Simulation summary

Co transport along the (11-21)/[1-100] symmetric tilt grain boundary in hexagonal close-packed Ru by r2SCAN (remark: this method missed its lab check) -> migration energy of the Co–vacancy pair on Ru sites along [1-100] 1.39 eV, migration energy of the Co–vacancy pair on Ru sites along [11-2-6] 1.39 eV